DFT results

- SrMgAsH (space group P3m1): DFT (PBEsol) (remark: doubtful: it relaxed to a cell whose proportions differ from the given one's by over 8%) static permittivity 38.6
- Mg6TeS5 (space group Pm): DFT (PBEsol) static permittivity 7.2
- ScBi2SbS6 (space group P1), -2.4% uniaxial strain along [001]: DFT (PBEsol) static permittivity 35.3
- NaY2AgSe4 (space group P2/m), at 2 GPa: DFT (r2SCAN) static permittivity 17.1
- PbGe2Te3 (space group Cm), (001) in-plane biaxial strain of -2%: DFT (r2SCAN) (remark: doubtful) static permittivity 48.5
- HfTa2O7 (space group Pa-3): DFT (PBEsol) static permittivity 8.9
- RbCaIrH6 (space group F-43m): N12 static permittivity 15.7
- Be3Zn3S2Se4 (space group Cm): DFT (PBEsol) static permittivity 8.9
- LiSb3O4I2 (space group Amm2): DFT (PBEsol) static permittivity 45.9
- CsAuHgTe2 (space group Cmme): r²SCAN+D3(BJ)-ATM static permittivity 13.4
- BaMgOS (space group P6_3mc), lattice fixed to that of BaCdOS: PBEsol+U static permittivity 10.7
- Sr2AuP (space group Fm-3m): DFT (LDA) (remark: doubtful) static permittivity 43.3
- KCaIrH6 (space group F-43m): DFT (LDA) static permittivity 9.6
- SrHN (space group I4mm): r²SCAN+D3(BJ) static permittivity 12.5
- RhAsSe (space group P213), -0.75% biaxial strain in the (111) plane: DFT (r2SCAN) static permittivity 22.3
- silica (space group Ibam): DFT (PBEsol) static permittivity 4.5; vs measured: SiO2 (phase not stated): static permittivity = 4 (298 K)